Calculated properties

Task: estimate the r2SCAN+rVV10 result for 3R-WS2 (R3m).
Answer: avg. on-site spring constant k of W 447 N/m and avg. on-site spring constant k of S 229 N/m